gas-phase dissociative ionization e⁻ + CpH → Cp⁺ + H + 2 e⁻, parent molecule: cyclopentadiene / r²SCAN-D4//ωB97X-D3(BJ) / thermochemical threshold Eth(0 K): 11.45 eV